Calculated properties

At the optB88-vdW level, HfVS<sub>2</sub>Te<sub>2</sub> (P-3m1, #164) shows a DOS within ~0.2 eV of E<sub>F</sub> of 0.680 states/eV per atom, a spin polarization ratio near the Fermi energy of 65.15 % and a largest on-site spin moment of 1.399 Bohr magnetons.
At the mBEEF level, Cu<sub>2</sub>VTeS<sub>3</sub> (Cm, #8) ((001)-plane biaxial strain: -0.75%) shows a DOS within ~0.2 eV of E<sub>F</sub> of 0.557 states/eV per atom.
According to r2SCAN+SOC, L10 AuCu (P4/mmm) (-1% uniaxial strain along [100]) has a DOS within ~0.2 eV of E<sub>F</sub> of 0.263 states/eV per atom, a ⟨v<sub>F</sub>⟩ of 9.926 10⁵ m/s, an energy relative to the unstrained structure of 0.642 meV/atom and a uniaxial stress σ (positive in tension) of -1.614 GPa.
At the AM05 level, α-Rh<sub>2</sub>As shows a DOS within ~0.2 eV of E<sub>F</sub> of 0.350 states/eV per atom and a ⟨v<sub>F</sub>⟩ of 7.957 10⁵ m/s.